Computed values

When CoIr2Zn (P4mm, No. 99) is calculated with LDA (remark: doubtful; without LO-TO splitting), the highest Γ-point phonon frequency is 262 cm⁻¹.

When C23H11F5O2S2 (P-1, No. 2) (at 1.5 GPa) is calculated with HSE06+D3(BJ) (remark: doubtful: the cell isn't fully relaxed; without LO-TO splitting), the highest Γ-point phonon frequency is 3309 cm⁻¹.